First-principles data

r2SCAN+rVV10 run on Cl2 on the hydroxylated (001) facet of anatase-phase TiO2 carrying 4.7 terminal OH groups per nm², undissociated, 0.78 molecules/nm² (remark: the real surface's reconstruction is left out) finished: adsorbate net charge from Bader analysis = -0.06 e, adsorbate-induced shift of the vacuum level = 0.13 eV
rev-vdW-DF2 run on P atom adsorbed on the Rh(111) surface finished: q_ads (Bader) = 0.16 e, change in work function due to adsorption of one adsorbate per 1.01 nm² = -0.02 eV, highest adsorbate normal-mode frequency (harmonic approximation) = 354 cm^-1
r2SCAN+rVV10 run on BCl3 adsorbed on Si-CH3-terminated a-SiO2 (4.1 Si-CH3 nm⁻²), undissociated, 0.69 molecules/nm² (remark: one small patch, and a learned potential made the glass; at best metastable, as a reacted form is lower in r2SCAN+rVV10) finished: adsorbate net charge from Bader analysis = 0.01 e, adsorbate-induced shift of the vacuum level = 0.09 eV
r2SCAN+rVV10 run on H* on a-Al2O3, OH density 7.2 nm⁻², 0.90 adsorbates per nm² (remark: a self-trapped state could be lower; one small patch, and a learned potential made the glass; the surface is metastable, as it has a lower form; a bond of the surface opens) finished: adsorbate net charge from Bader analysis = 0.57 e, adsorbate-induced shift of the vacuum level = -0.04 eV, absolute value of the Hirshfeld magnetic moment on the adsorbate = 0.07 μ_B
rev-vdW-DF2 run on CHCHCHCHCCC adsorbed on the Mo(110) surface finished: q_ads (Bader) = -2.48 e, change in work function due to adsorption of one adsorbate per 1.12 nm² = -0.45 eV, highest adsorbate normal-mode frequency (harmonic approximation) = 3056 cm^-1
rev-vdW-DF2 run on CH3C(O)CHCCHC adsorbed on the Ir(111) surface finished: q_ads (Bader) = -0.71 e, change in work function due to adsorption of one adsorbate per 1.03 nm² = -1.31 eV, highest adsorbate normal-mode frequency (harmonic approximation) = 3064 cm^-1
r2SCAN+rVV10 run on atomic F adsorbed on hydroxylated monoclinic HfO2(-111), with 2.3 terminal OH and 2.3 bridging OH per nm², coverage 0.76 per nm² finished: adsorbate net charge from Bader analysis = -0.77 e, adsorbate-induced shift of the vacuum level = -0.07 eV, absolute value of the Hirshfeld magnetic moment on the adsorbate = 0.00 μ_B
r2SCAN+rVV10 run on AlMe3 adsorbed on bare tetragonal W2N(001), of the β-Mo2N type, undissociated, 0.68 molecules/nm² (remark: the surface is metastable, as it has a lower form) finished: adsorbate net charge from Bader analysis = 0.17 e, change in surface work function due to the adsorbate = -0.36 eV
rev-vdW-DF2 run on SiHN(C(CH3)(NCH(CH3)2))(CH(CH3)2) adsorbed on Cu(111) finished: q_ads (Bader) = 0.17 e, change in work function due to adsorption of one adsorbate per 1.41 nm² = -1.39 eV, highest adsorbate normal-mode frequency (harmonic approximation) = 3137 cm^-1
r2SCAN+rVV10 run on Hf(NMe2)4 adsorbed on bare β-Si3N4(0001), undissociated, 0.67 molecules/nm² (remark: partly dissociated, with a bond stretched by over 18%; the surface is metastable, as it has a lower form) finished: adsorbate net charge from Bader analysis = -0.27 e, adsorbate-induced shift of the vacuum level = -1.34 eV
r2SCAN+rVV10 run on 3-hexyne adsorbed on bare θ-TaN(0001), ending in Ta, undissociated, 1.12 molecules/nm² (remark: the surface is metastable, as it has a lower form) finished: adsorbate net charge from Bader analysis = -1.56 e, change in surface work function due to the adsorbate = -1.19 eV
r2SCAN+rVV10 run on atomic H adsorbed on Si(111), with one OH on each top Si atom, 0.87 adsorbates per nm² (remark: an idealized termination; a bond of the surface opens) finished: adsorbate net charge from Bader analysis = -0.69 e, adsorbate-induced shift of the vacuum level = 0.20 eV, absolute value of the Hirshfeld magnetic moment on the adsorbate = 0.03 μ_B
r2SCAN+rVV10 run on aniline adsorbed on TiN(111), with a full layer of NH in the places of the next N, undissociated, 1.08 molecules/nm² (remark: an idealized termination) finished: adsorbate net charge from Bader analysis = 0.01 e, change in surface work function due to the adsorbate = 0.40 eV
rev-vdW-DF2 run on Al(C2H5)Cl on Al/Co-terminated CoAl(110) finished: q_ads (Bader) = 0.51 e, change in work function due to adsorption of one adsorbate per 0.91 nm² = -0.26 eV, highest adsorbate normal-mode frequency (harmonic approximation) = 2978 cm^-1
rev-vdW-DF2 run on CH3CH2CHC adsorbate on the silicon-terminated (111) face of TiSi2 in the C54 structure finished: q_ads (Bader) = -1.57 e, change in work function due to adsorption of one adsorbate per 1.36 nm² = -0.34 eV, highest adsorbate normal-mode frequency (harmonic approximation) = 3009 cm^-1
rev-vdW-DF2 run on AlH(acetylacetonate) adsorbed on Al/Rh-terminated RhAl(110), acac: acetylacetonate finished: q_ads (Bader) = 0.91 e, change in work function due to adsorption of one adsorbate per 1.01 nm² = -1.59 eV, highest adsorbate normal-mode frequency (harmonic approximation) = 3120 cm^-1
rev-vdW-DF2 run on CH2C(CH)N/TaSi2(10-12) (Si-terminated) finished: q_ads (Bader) = -2.62 e, change in work function due to adsorption of one adsorbate per 1.53 nm² = -0.32 eV, highest adsorbate normal-mode frequency (harmonic approximation) = 3039 cm^-1
r2SCAN+rVV10 run on SiMe3(OEt) adsorbed on bare Cu2O(111), undissociated, 0.81 molecules/nm² finished: adsorbate net charge from Bader analysis = 0.04 e, adsorbate-induced shift of the vacuum level = -1.01 eV
rev-vdW-DF2 run on MoO(HCl)(NH)Cl3 on Mo/N-terminated β-Mo2N(001) (remark: some starts fell apart, so it may be short-lived) finished: q_ads (Bader) = -1.93 e, change in work function due to adsorption of one adsorbate per 1.08 nm² = 0.87 eV, highest adsorbate normal-mode frequency (harmonic approximation) = 3169 cm^-1
r2SCAN+rVV10 run on SiH3(NMe2) adsorbed on bare bixbyite In2O3(111), undissociated, 0.56 molecules/nm² (remark: partly dissociated, with a bond stretched by over 18%; at best metastable, as a reacted form is lower in r2SCAN+rVV10) finished: adsorbate net charge from Bader analysis = 0.34 e, adsorbate-induced shift of the vacuum level = -0.16 eV
r2SCAN+rVV10 run on BCl3 on clean Ge(100)-p(2×2) with buckled dimers, undissociated, 0.78 molecules/nm² (remark: partly dissociated, with a bond stretched by over 18%; at best metastable, as a reacted form is lower in r2SCAN+rVV10) finished: adsorbate net charge from Bader analysis = -0.62 e, adsorbate-induced shift of the vacuum level = 0.54 eV
rev-vdW-DF2 run on cyclo[CH2CH2CH2CH2CH] adsorbed on the Si-terminated (112) surface of tetragonal MoSi2 finished: q_ads (Bader) = -0.62 e, change in work function due to adsorption of one adsorbate per 1.24 nm² = -0.25 eV, highest adsorbate normal-mode frequency (harmonic approximation) = 2993 cm^-1
r2SCAN+rVV10 run on pyridine adsorbed on GaN(0001), with OH on three in four of the top Ga atoms and H2O on the rest, undissociated, 0.95 molecules/nm² (remark: the slab has an unscreened polarization field; the surface is metastable, as it has a lower form) finished: adsorbate net charge from Bader analysis = 0.22 e, adsorbate-induced shift of the vacuum level = -1.39 eV
r2SCAN+rVV10 run on SF4/(2×2)-O/Ru(0001) with a quarter monolayer of hcp-site O, undissociated, 0.99 molecules/nm² (remark: at best metastable, as a reacted form is lower in r2SCAN+rVV10; a bond of the surface opens) finished: adsorbate net charge from Bader analysis = -0.64 e, change in surface work function due to the adsorbate = 0.60 eV